We ran PBEsol on Ga6AlP6Sb [R3m] and found that its formation energy is -0.3 eV per atom.
When Au3AsS4 [I-42m] is calculated with HSE06, the calculated band gap is 0.0 eV.
When Cu3AgIn5 [I-4m2] is calculated with PBEsol, the density of states within about 0.2 eV of the Fermi level is 0.314 states/eV per atom.
When W2SnS5Te [Cm] is calculated with PET-MAD-S 1.6+D3(BJ) (machine-learned potential) (remark: doubtful: it relaxed to a cell whose proportions differ from the given one's by over 8%), the shear modulus (Hill average) is 27.94 GPa, the Young's modulus (Hill average) is 69.17 GPa and the Poisson's ratio (Hill average) is 0.238.
We ran LDA on Mn3Cu2Zn3 [Immm] and found that its density of states within about 0.2 eV of the Fermi level is 0.755 states/eV per atom, its spin polarisation near the Fermi level is -43.90 % and its largest spin moment on one atom is 3.248 μB.
We ran r²SCAN on Sc4AsTeSe3 [P1] (ordered P1 structure) and found that its formation energy is -1.7 eV per atom.
We ran HSE06 on Ba2TlNbO6 [R-3] and found that its volume is 15 Å³ per atom.
When Cs4CdZnGe2 [C2/m] (under biaxial strain of +3% in the (001) plane) is calculated with r²SCAN, the volume is 41 Å³ per atom.
When NiCo3Si8 [Cmmm] (under biaxial strain of -1.6% in the (001) plane) is calculated with r²SCAN, the lattice constant a is 7.413 Å, the lattice constant b is 10.48 Å, the lattice constant c is 3.808 Å, the density is 5.168 g/cm³, the mean distance to the nearest neighbour is 2.272 Å and the shortest distance from Co to its first shell of neighbours is 2.265 Å.
When Mo2Ag3Co3 [Amm2] (uniaxial strain ∥ [010]: +3%) is calculated with PBEsol, the lattice constant a is 4.293 Å, the lattice constant b is 5.505 Å, the lattice constant c is 9.542 Å, the density is 10.20 g/cm³, the mean distance to the nearest neighbour is 2.483 Å and the shortest distance from Mo to its first shell of neighbours is 2.311 Å.
We ran PBEsol on YLuC3N6 [R3] (on the lattice of LuScC3N6) and found that its calculated smallest direct gap is 3.770 eV.
We ran AM05 on Ta8In [I4/mmm] and found that its density of states within about 0.2 eV of the Fermi level is 1.040 states/eV per atom.